First-principles data

## Ia-3 Y2O3(110) on Fm-3m SnTe(110)
r2SCAN+rVV10 results
W_sep: 0.79 J m⁻²
shortest nearest-neighbor distance across the interface: 2.10 Å
dipole potential step across the interface: -1.83 eV

## Ga₂AsSb (110)/Mo₂C interface
r²SCAN results
specific interface energy γi: 1.55 J m⁻²

## amorphous SiO2/largely crystalline HfO2 with an oxide layer of 75% Ge and 25% Po
r²SCAN results
remark: a learned potential made the glass
added thickness: 2.838 Å
energy relative to the crystalline oxide, normalised per cation: 0.278 eV

## Ga(010) on ZnTiO3(10−14) (ilmenite structure)
r2SCAN+rVV10 results
remark: this method failed a lab check: a work of adhesion's change between two substrates
W_sep: 0.85 J m⁻²
work of adhesion Wad (at most 2γ_metal): 0.85 J m⁻²
wetting angle θ: 111 degrees

## cubic Tl₂PtCl₆ (111)/rhombohedral CrGeTe₃ (0001) interface
r2SCAN+rVV10 results
W_sep: 0.29 J m⁻²
shortest nearest-neighbor distance across the interface: 3.59 Å
dipole potential step across the interface: 0.24 eV

## AlGaAs₂ (001)/ErAs interface
r²SCAN results
specific interface energy γi: 0.87 J m⁻²

## trigonal PtSe₂ (0001)/hexagonal InGaO₃ (0001) interface
r2SCAN+rVV10 results
remark: this method failed a lab check: work of separation
W_sep: 0.32 J m⁻²

## AlP (001)/TiSi₂ interface
r²SCAN results
specific interface energy γi: 1.36 J m⁻²

## Si/Y₀.₆Ga₀.₄O₁.₅ interface
r2SCAN with hybrid band edges results
remark: a learned potential made the glass; this method failed its lab check
electron barrier height: 1.019 eV
hole barrier height: 3.346 eV

## Al₂O₃–largely disordered BaMo interface
r²SCAN results
remark: a learned potential made the glass
work function Φ of the detached electrode: 2.367 eV
unrelaxed W_sep: 2.771 J m⁻²

## AlN (0001)/Mg₂Au interface
r2SCAN with HSE06 band edges results
remark: this method failed its lab check
n-type Schottky barrier: 2.38 eV
p-type Schottky barrier: 3.23 eV

## H dissolved in Pd at 550 K
r²SCAN results
Gibbs free energy of grain boundary segregation: -0.085 eV
E_seg at the most stable site: -0.282 eV
change in crystal volume due to one solute atom: 3.888 Å^3

## cubic NbO (110)/rhombohedral GeTe (11-20) interface
r2SCAN+rVV10 results
shortest nearest-neighbor distance across the interface: 2.68 Å
dipole potential step across the interface: -1.57 eV

## ZnSe (110)/In interface
r²SCAN results
specific interface energy γi: -0.09 J m⁻²

## cubic LaSe (100) deposited on rhombohedral SnSb₂Te₄ (0001)
r2SCAN+rVV10 with HSE06 band edges results
remark: this method failed a lab check: a barrier's change between two metals on one substrate
n-type Schottky barrier: -0.40 eV
p-type Schottky barrier: 0.62 eV

## orthorhombic CaZrO₃ (100)/cubic GaN (110) interface
r2SCAN+rVV10 results
W_sep: 1.75 J m⁻²
shortest nearest-neighbor distance across the interface: 1.92 Å
dipole potential step across the interface: -1.11 eV

## rhombohedral Sb₂Te₃ (0001)/trigonal La₂O₂Se (0001) interface
r2SCAN+rVV10 results
W_sep: 0.42 J m⁻²
shortest nearest-neighbor distance across the interface: 3.54 Å
dipole potential step across the interface: 0.15 eV

## Si (111)/ErSi interface, with segregated Ge
r2SCAN with HSE06 band edges results
remark: this method failed its lab check; 4f levels left out
n-type Schottky barrier: 0.44 eV
p-type Schottky barrier: 0.68 eV

## In₂AsP (001)/RuGa interface
r2SCAN with HSE06 band edges results
remark: this method failed its lab check
n-type Schottky barrier: 0.03 eV
p-type Schottky barrier: 0.72 eV

## Ag (111) coating on LaAlO₃ (10−10)
r2SCAN+rVV10 results
metal–substrate distance: 2.09 Å

## HfSiO₄–Cd interface
r²SCAN results
remark: a learned potential made the glass; this method failed a lab check: effective work function on HfO₂
effective workfunction Φ_eff: 4.041 eV

## Td-TaIrTe₄ (001) deposited on tetragonal CdZnTe₂ (100) [zincblende (110)]
r2SCAN+rVV10 with HSE06 band edges results
remark: this method failed a lab check: a barrier's change between two metals on one substrate
n-type Schottky barrier: 1.01 eV
p-type Schottky barrier: 0.52 eV

## zinc-blende AlSb (110)/tetragonal ZnGeP₂ (110) interface
r2SCAN+rVV10 results
W_sep: 1.06 J m⁻²
shortest nearest-neighbor distance across the interface: 2.36 Å
dipole potential step across the interface: -0.50 eV

## hexagonal MgB₂ (10-10) deposited on monoclinic CuNbO₃ (110)
r2SCAN+rVV10 with HSE06 band edges results
remark: this method failed a lab check: a barrier's change between two metals on one substrate
n-type Schottky barrier: 1.14 eV
p-type Schottky barrier: 1.10 eV

## 3C-SiC (001)/ScRu interface
r²SCAN results
specific interface energy γi: 0.84 J m⁻²

## CuZn (110) coating on layered boron nitride-type BN (0001)
r2SCAN+rVV10 results
metal–substrate distance: 3.57 Å

## AlGaAs₂ (110)/W interface
r2SCAN with HSE06 band edges results
remark: this method failed a lab check: a barrier's change between two contacts on one III–V crystal; this method failed a lab check: a barrier's change between two nitrides or other such compounds on Si or Ge
n-type Schottky barrier: 0.69 eV
p-type Schottky barrier: 1.04 eV

## orthorhombic Ag₂O₃ (010)/orthorhombic MgTe₂O₅ (001) interface
r2SCAN+rVV10 results
W_sep: 1.58 J m⁻²
shortest nearest-neighbor distance across the interface: 1.92 Å
dipole potential step across the interface: 1.30 eV

## cubic TbHg (100) deposited on tetragonal SnO (001)
r2SCAN+rVV10 with HSE06 band edges results
remark: this method failed a lab check: a barrier's change between two metals on one substrate; 4f levels left out
n-type Schottky barrier: -0.12 eV
p-type Schottky barrier: 0.37 eV

## junction between AlₓGa₁₋ₓAs (x = 0.0625) and AlₓGa₁₋ₓAs (x = 0.375), coherently strained to (001)-oriented GaAs
HSE06 with spin–orbit coupling results
CBO (Al₀.₃₇₅Ga₀.₆₂₅As relative to Al₀.₀₆₂₅Ga₀.₉₃₇₅As): 0.260 eV
VBO (Al₀.₀₆₂₅Ga₀.₉₃₇₅As relative to Al₀.₃₇₅Ga₀.₆₂₅As): 0.179 eV
calculated band gap Eg of Al₀.₀₆₂₅Ga₀.₉₃₇₅As: 1.373 eV
calculated band gap Eg of Al₀.₃₇₅Ga₀.₆₂₅As: 1.812 eV

## junction between InAs₁₋ₓPₓ (x = 0.3125) and InₓAl₁₋ₓP (x = 0.75), coherently strained to (001)-oriented InP
HSE06 with spin–orbit coupling results
CBO (In₀.₇₅Al₀.₂₅P relative to InAs₀.₆₈₇₅P₀.₃₁₂₅): 0.655 eV
VBO (InAs₀.₆₈₇₅P₀.₃₁₂₅ relative to In₀.₇₅Al₀.₂₅P): 0.473 eV
calculated band gap Eg of InAs₀.₆₈₇₅P₀.₃₁₂₅: 0.631 eV
calculated band gap Eg of In₀.₇₅Al₀.₂₅P: 1.759 eV

## InGaAs₂ (001)/Os interface
r2SCAN with HSE06 band edges results
remark: this method failed a lab check: a barrier's change between two contacts on one III–V crystal; this method failed a lab check: a barrier's change between two nitrides or other such compounds on Si or Ge
n-type Schottky barrier: 0.11 eV
p-type Schottky barrier: 0.41 eV